First-principles data

Calculations on a single Ag adatom on Mo(110) under 1.5% of biaxial tension with DFT-PBEsol (remark: the same calculation in r2SCAN+rVV10 missed its lab check on metal adatoms) yield an adsorption energy relative to the free atom (negative = bound) of -3.038 eV.
Calculations on a single Sn adatom on the Au(111) surface with RPBE (remark: the same calculation in r2SCAN+rVV10 missed its lab check on metal adatoms) yield an adsorption energy relative to the free atom (negative = bound) of -2.977 eV.
Calculations on atomic Re on a single SnS2 sheet (1T polytype, isolated adatom) with HSE06+D3(BJ)//r2SCAN+rVV10 (remark: the same calculation in r2SCAN+rVV10 missed its lab check on metal adatoms; the adatom is metastable, as it's lower once it enters or rearranges the surface) yield an adsorption energy relative to the free atom (negative = bound) of -4.210 eV.
Calculations on isolated Mn_ad on Pt(111) (biaxial tension, ε = 1.5%) with DFT-PBEsol (remark: the same calculation in r2SCAN+rVV10 missed its lab check on metal adatoms) yield an adsorption energy relative to the free atom (negative = bound) of -4.427 eV.
With r2SCAN+rVV10, we obtain for atomic Bi on a single ZrS2 sheet (1T polytype, isolated adatom) (remark: this method missed its lab check on metal adatoms) an adsorption energy relative to the free atom (negative = bound) of -0.631 eV.
Calculations on a single Cl adatom on bare rutile TiO2(110) with HSE06+D3(BJ)//r2SCAN+rVV10 (remark: not checked against measurements; the program warned about an electronic state; may depend on the cell and k-mesh; depends on the slab's thickness) yield an adsorption energy relative to the free atom (negative = bound) of -0.097 eV.
Calculations on a lone Zn ad-atom directly on MgO(100), with no layer in between with r2SCAN+rVV10 (remark: this method missed its lab check on metal adatoms) yield an adsorption energy relative to the free atom (negative = bound) of -0.297 eV.
Calculations on an isolated Mo adatom on clean β-Si3N4(0001) with HSE06+D3(BJ)//r2SCAN+rVV10 (remark: the same calculation in r2SCAN+rVV10 missed its lab check on metal adatoms; the surface is metastable, as it has a lower form) yield an adsorption energy relative to the free atom (negative = bound) of -5.384 eV.